Computed values

BaLaCuS3(101) surface [Pnma, No. 62] / DFT-r2SCAN / E_surf 0.56 J/m^2
Mn3Au11(201) surface [C2/m, No. 12] / DFT-r2SCAN / E_surf 1.22 J/m^2
Ni7PdSi8(-111) surface [P-1, No. 2], no spin / DFT-r2SCAN / E_surf 1.65 J/m^2
InAl2P3(132) surface [Imm2, No. 44] / DFT-r2SCAN / E_surf 0.92 J/m^2
LuGeO3Cl(001) surface [C2/m, No. 12] / DFT-r2SCAN / E_surf 0.36 J/m^2
ScHfRh2(111) surface [Fm-3m, No. 225] / DFT-r2SCAN / E_surf 1.80 J/m^2
RbLuMgS3(130) surface [Cmcm, No. 63] / DFT-r2SCAN / E_surf 0.43 J/m^2
La3As2O [Pnma], (101) surface / r2SCAN+rVV10 / E_surf 0.95 J/m^2
C6O2N4F6(10-1) surface [P21/c, No. 14] / r2SCAN+rVV10 / E_surf 0.12 J/m^2
Bi(N3)3 [P-1], (111) surface / r2SCAN+D4 / E_surf 0.28 J/m^2
LuZrGe4(104) surface [Amm2, No. 38] / DFT-r2SCAN / E_surf 1.34 J/m^2
ZnNi9O10(10-3) surface [P-1, No. 2] / r2SCAN+U / E_surf 1.10 J/m^2
LaTaN3(110) surface [P21/c, No. 14] / DFT-r2SCAN / E_surf 1.44 J/m^2
TbCd3(10-10) surface [P63/mmc, No. 194] / DFT-r2SCAN / E_surf 0.82 J/m^2
ThTa2O7(110) surface [Imma, No. 74] / r2SCAN+rVV10 (remark: may be polar) / E_surf 2.28 J/m^2
Ag2ZnMnO4(001) surface [P2/c, No. 13] / r2SCAN+U / E_surf 0.86 J/m^2